When SrHgS2O8 [R-3, rhombohedral] is calculated with HSE (remark: doubtful), the hole conductivity effective mass (directional harmonic mean) is 2.397 m₀.